Calculations on the reaction Ru(PhEt)(Et-chd) → Ru(PhEt)* + Et-chd (Ru(PhEt)(Et-chd) = (1-ethyl-1,4-cyclohexadiene)(ethylbenzene)ruthenium) at a full inhibitor layer of (dimethylamino)trimethylsilane (bound by SiMe3(NMe2) + H* → SiC3H9* + C2H7N; 2.8 per nm²), less one molecule per cell, on amorphous SiO2 surface with an OH density of 4.1 nm⁻² (1.45 nm² supercell, gas pressure 10 Pa) with transition-state theory on optB88-vdW//r2SCAN+rVV10 (remark: not checked against measurements; a spectator ligand has slipped on or left its metal; from a constrained structure, not a true saddle; one patch of a glass that a learned potential made; the constraint may raise the top; the slab has a lower form; the true top may be higher; with estimated vibrations) yield a log10 of the net rate per site in s⁻¹, ignoring competing reactions (150 °C) of -21.0, a log10 of the net rate per site in s⁻¹, ignoring competing reactions (250 °C) of -17.4 and a log10 of the net rate per site in s⁻¹, ignoring competing reactions (350 °C) of -15.0.